monoclinic Se (selenium) (space group C2/m), at 2 GPa / r2SCAN+D3(BJ) / a: 11.04 Å / unit-cell edge length b: 7.640 Å / unit cell dimension c: 5.429 Å / D_calc: 5.030 g/cm^3 / average nearest-neighbor distance: 2.154 Å / shortest Se–neighbor distance in the first coordination shell: 2.152 Å; vs measured: Se (hexagonal (metallic), P3121) at ambient pressure: density 4.79 g/cm³
cubic LaRhTe (space group F-43m) / r²SCAN / enthalpy of formation: -1.3 eV per atom
rhombohedral Ta2GaC (space group R-3m) / PBEsol / electrical resistivity at 300 K: 24 μΩ cm
tetragonal Zr2RuSi2 (space group P4/mbm) / rSCAN / enthalpy of formation: -1.0 eV per atom
Ga2NP (space group P3m1) / PET-MAD-S 1.6 (machine-learned potential) / enthalpy of formation: -0.3 eV per atom
orthorhombic LiRh2Ge (space group Immm) / PBEsol+DMFT / max. long-lived d moment (PM state): 0.050 Bohr magnetons / maximum equal-time d-shell moment: 1.143 Bohr magnetons / quasiparticle mass enhancement factor m*/m_b: 1.109
tetragonal LaRu2Zn2C (space group P4/mmm) / LDA / DOS within ~0.2 eV of E_F: 0.520 states/eV per atom
monoclinic Ba2LaTaO6 (space group C2/m), at 2.5 GPa / ωB97X / theoretical band gap: 10.3 eV
orthorhombic SnPtO4 (space group Cmmm) / PBEsol (remark: without LO-TO splitting) / top zone-centre optical mode: 769 1/cm
rhombohedral Li4NCl (space group R-3m), -1% biaxial strain in the (0001) plane / PET-OMat-S (machine-learned potential) / direction-averaged lattice contribution to the thermal conductivity at 300 K: 2.784 W/mK / κ_L perpendicular to c at 300 K: 3.164 W/mK / κ_L,c(300 K): 2.025 W/mK / κ_l,avg (300 K, no isotope scattering): 2.812 W/mK
trigonal SrHfNb2O8 (space group P-3m1) / AM05+U / average electron effective mass: 0.96 mₑ
monoclinic Rb2LaBiSe4 (space group P2/m) / vdW-DF3-opt1 / enthalpy of formation: -1.3 eV per atom
rhombohedral SrVF6 (space group R-3m), -1% biaxial strain in the (11-20) plane / HSE06 / lowest optical-branch frequency at the BZ center (negative for an imaginary mode): 21.59 1/cm
Fe3Ni3Zn2C2 (space group Fmmm) / r2SCAN+rVV10 / theoretical band gap: 0.0 eV
Be2Ge2PBiAs2 (space group C2) / SCAN+rVV10 / V/N: 21 Å3/atom
tetragonal ordered CuIn0.5Al0.5Te2 (space group I-4) / PBEsol / harmonic mean of the directional hole effective masses: 0.146 mₑ / Hill-averaged shear modulus G_H: 22.99 GPa / aggregate Young's modulus Y (VRH): 60.43 GPa / C11: 74.21 GPa / C12: 44.63 GPa / C13: 44.45 GPa
rhombohedral RbInO2 (space group R-3m) / BEEF-vdW / enthalpy of formation: -1.6 eV per atom
trigonal Rh2In2Sn (space group P-3m1), -3% biaxial strain in the (0001) plane / mBEEF / V/N: 18 Å3/atom
hexagonal NbAl2 (space group P6/mmm) / PET-OMat-S (machine-learned potential) / V/N: 16 Å3/atom
monoclinic Ta2Nb2W4B3C (space group Cm) / HSE06 / enthalpy of formation: -0.4 eV per atom
Ti2RuSi2 (space group C2/m) / PBEsol / V/N: 14 Å3/atom
Al2B3N5 (space group I-4m2), at 8 GPa / r2SCAN+D4 (remark: without LO-TO splitting) / top zone-centre optical mode: 1172 1/cm
cubic BaRaCaSO6 (space group F-43m) / PBEsol / enthalpy of formation: -2.3 eV per atom
tetragonal LaNi2Ge2 (space group I4/mmm) / PET-OMAD-S (machine-learned potential) / V/N: 17 Å3/atom